{"formula": "Si dangling bond (backed by two Ge and one O) with P in place of the Si near the interface of HfO2/SiO2 on Si0.75Ge0.25(001) strained to Si", "case": "0.4 Å deep in Si0.75Ge0.25 from interface 4, the bottom (001) face of Si0.75Ge0.25 in contact with SiO2", "xc": "r2SCAN meta-GGA", "remark": "one site in one model; not checked against measurements", "passivation reaction energy (negative if exothermic) exchanging atoms with black P and Si (Fermi level at mid-gap of Si0.75Ge0.25) [eV]": -0.30}
{"formula": "phosphorus replacing a dangling-bond silicon atom back-bonded to three silicon atoms close to the Si(001)–Al2O3 interface", "case": "distance from interface 1 0.9 Å, within Si, upper (001) face adjoining Al2O3", "xc": "HSE06 hybrid DFT", "remark": "one site in one model; not checked against measurements", "passivation reaction energy (negative if exothermic) exchanging atoms with black P and Si (Fermi level at mid-gap of Si) [eV]": -1.60}
{"formula": "Si dangling bond (backed by three O) with P in place of the Si near the interface of SiO2 on Si(001)", "case": "3.1 angstroms inside the SiO2 (amorphous) from interface 1", "xc": "r2SCAN meta-GGA", "remark": "one site in one model; not checked against measurements", "passivation reaction energy (negative if exothermic) exchanging atoms with black P and Si (Fermi level at mid-gap of Si) [eV]": 0.86}
{"formula": "a Si dangling bond (backed by two N and one O) with P in place of the Si near the interface of SiO2 on Si3N4", "case": "0.7 Å into the amorphous Si3N4 from interface 2", "xc": "HISS", "remark": "one site in one model; not checked against measurements", "passivation reaction energy (negative if exothermic) exchanging atoms with black P and Si (Fermi level at mid-gap of amorphous Si3N4) [eV]": 0.32}
{"formula": "a Si dangling bond (backed by two Si and one O) with P in place of the Si near the interface of La-doped HfO2/SiO2 on Si(001)", "case": "0.4 Å into the Si from interface 4, the lower (001) face of Si against SiO2", "xc": "HISS", "remark": "one site in one model; not checked against measurements", "passivation reaction energy (negative if exothermic) exchanging atoms with black P and Si (Fermi level at mid-gap of Si) [eV]": -0.26}